DFT results

## CdSn2ZnO4 (Imm2)
SevenNet-l3i5+D3(BJ) (machine-learned potential) results
formation energy from the elements: -1.13 eV atom⁻¹

## Pb3CdSSe3 (Imm2), +1% uniaxial strain along [100]
r2SCAN+rVV10 results
maximum first-shell S–neighbour separation r_max: 2.926 Å
average transverse strain: -0.247 %

## MoCo3Pt2Ni2 (P-4m2), at 4 GPa
DFT (LDA) results
average DOS within approximately ±0.2 eV of the Fermi level: 1.177 states/eV per atom
spin polarization near E_F: -64.56 %
highest spin magnetic moment among all atomic sites: 1.731 μ_B

## HfPd3Te2Se6 (P1)
DFT-PBEsol results
calculated band-gap energy: 0.00 eV